{"formula": "WVMoCr", "sg": "P4mm", "xc": "SCAN+rVV10", "remark": "doubtful: it includes the strain energy of another functional's geometry", "energy of mixing from WMo2Cr and WV2Cr in the P4mm structure [meV/atom]": -50.29}
{"formula": "ScZnPO", "sg": "R-3m", "xc": "DFT-LDA", "energy of formation [eV/atom]": -1.9}
{"formula": "Mg2Cd3S3Se2", "sg": "R3m", "xc": "r2SCAN+rVV10", "hole mass (harmonic mean over directions) [m_e]": 0.425}
{"formula": "BeCdHg3S5", "sg": "R3m", "xc": "DFT-LDA", "volume [Å³/atom]": 22}